- Y2AlSe (space group Cmcm): HSE06 calculated energy band gap 0.00 eV
- chalcopyrite MgSnAs2: DD-r2SCANH with spin-orbit coupling calculated energy band gap 1.34 eV
- In4SnO8 (space group C2/m): DD-RSH-CAM with spin-orbit coupling calculated energy band gap 4.06 eV
- Y3PtAl3Ge2 (space group P-62m): r2SCAN calculated energy band gap 0.00 eV
- Sr3Cu11 (space group Immm): r2SCAN+rVV10 calculated energy band gap 0.00 eV
- NaCr3O8 (space group C2/m): HSE06 calculated energy band gap 3.25 eV
- Zn3BeO4 (space group I-42m): HSE06 calculated energy band gap 3.42 eV
- OsSn (space group P213): HSE06 calculated energy band gap 0.59 eV
- Bi3ScO6 (space group R-3), no spin: r2SCANh calculated energy band gap 3.49 eV
- InGa2P3 (space group Cc): r2SCAN+rVV10 calculated energy band gap 1.80 eV
- Pb16FeZr15O48 (space group P1): HSE06 calculated energy band gap 1.71 eV
- ordered GaSe0.75S0.25 (space group P63mc): HSE06+D3 calculated energy band gap 1.77 eV
- KLiF2 (space group C2/c): DD-r2SCANH calculated energy band gap 12.84 eV
- Ba8V7O22 (space group C2/m): r2SCAN+U calculated energy band gap 0.57 eV
- In2Zr3Te6 (space group C2/m): HSE06 calculated energy band gap 0.00 eV
- Ag16AuIn15Te24Se8 (space group P1): r2SCAN+rVV10 calculated energy band gap 0.00 eV
- InSiSe3 (space group P-31m): r2SCAN+rVV10 calculated energy band gap 1.26 eV
- TbAsO4 (space group I41/amd): HSE06 (remark: 4f levels left out) calculated energy band gap 6.13 eV
- CuSbS2 (space group Pnma): HSE06 calculated energy band gap 1.65 eV [experimental value: band gap = 1.5 eV (direct, p-type)]
- Li3BiBr6 (space group C2): HSE06 calculated energy band gap 4.08 eV
- Rb24La7YSb16O48 (space group P-3m1): HSE06 calculated energy band gap 4.00 eV
- GeBrF (space group Pnma): HSE06 calculated energy band gap 3.95 eV
- ordered Ga0.5Al0.5Sb (space group P-4m2): evGW0 calculated energy band gap 1.33 eV
- Y2SnI2 (space group R-3m): r2SCAN+rVV10 calculated energy band gap 0.16 eV